Q: What does rSCAN give for MgCuAsBr (space group P4/mmm)?
A: The DOS near EF (about ±0.2 eV) is 0.601 states/eV per atom and the Fermi velocity averaged over the Fermi surface is 4.464 10⁵ m/s.

Task: estimate the PET-OMat-S (machine-learned potential) result for Ga2AlAs2Sb (space group P3m1) (remark: without LO-TO splitting).
Answer: highest phonon wavenumber at q = 0 (without LO–TO splitting) 320 cm^-1

Q: What does DFT-LDA give for Zr4SSe6Te (space group P3m1) (ε_biax = +1% in the (0001) plane, all other strains zero)?
A: The DOS near EF (about ±0.4 eV) is 0.170 states/eV per atom.

Task: estimate the DFT (PBE) result for TaLiS2 (space group P6_3/mmc).
Answer: enthalpy of formation -1.07 eV/atom

Task: estimate the DFT (PBEsol) result for tetragonal sodium metaniobate (space group P4/mbm) (+0.5% equibiaxial strain in (100)) (remark: doubtful).
Answer: directionally averaged hole effective mass (harmonic mean) 1.643 mₑ

Task: estimate the DFT (PBEsol) result for Ruddlesden–Popper Sr3V2O7 ([001] axis strained uniaxially by -1%).
Answer: average lateral strain 0.252 %

Q: What does DFT-LDA give for GaAlNP (space group P3m1) (+1.6% equibiaxial strain in (0001))?
A: The theoretical VBM–CBM gap is 0.00 eV.

Task: estimate the GLLB-SC result for Pb3Se2Te (space group C2/m) (+1% biaxial strain in the (001) plane).
Answer: theoretical VBM–CBM gap 0.67 eV